Calculated properties

| formula | space group | method | average high-frequency dielectric constant | mean long-wavelength refractive index |
|---|---|---|---|---|
| Y4Cd2MgZnAs4O4 | I-42m | r2SCAN+D3(BJ)-ATM | 8.765 | 2.961 |